formula  symmetry  method  elastic tensor component C11 [GPa]  elastic tensor component C12 [GPa]  elastic tensor component C13 [GPa]  elastic tensor component C33 [GPa]  elastic tensor component C44 [GPa]  elastic tensor component C66 [GPa]
CrMnAs  P4/nmm, tetragonal  r2SCAN  125  25.6  51.1  173  37.1  26.1